DFT results

Formula  Symmetry  Case  Functional  Remark  Result
La2SeO5  Aem2  -  r²SCAN+D3(BJ)  doubtful  hole conductivity effective mass (directional harmonic mean) 5.641 m_0
magnesium copper phosphide (MgCuP)  P4/nmm  -  MS2  -  hole conductivity effective mass (directional harmonic mean) 0.191 m_0
La2OSeF2  R-3m  -  DFT (r2SCAN)  -  hole conductivity effective mass (directional harmonic mean) 1.225 m_0
C18H14O2Se2  P-1  ε_biax = +0.75% in the (010) plane  r²SCAN+rVV10+SOC  doubtful  hole conductivity effective mass (directional harmonic mean) 1.543 m_0
Pb2SiS4  Ama2  -  DFT (r2SCAN)  -  hole conductivity effective mass (directional harmonic mean) 0.947 m_0
C9H9ClO3  P21  P = 2 GPa  MS0  -  hole conductivity effective mass (directional harmonic mean) 2.056 m_0
Cs4Sn2Cl4IBr3  Amm2  -  DFT-PBEsol  -  hole conductivity effective mass (directional harmonic mean) 0.202 m_0; median optical excitation energy 5.337 eV
silver copper fluoride (Ag2CuF4)  Cmce  (001) in-plane biaxial strain of +1%, no out-of-plane cell relaxation  DFT-PBEsol  -  hole conductivity effective mass (directional harmonic mean) 1.618 m_0; max. atomic spin moment ms 0.642 μ_B; E_strained − E_unstrained 0.666 meV per atom; average in-plane normal stress (+ tensile, − compressive) 1.309 GPa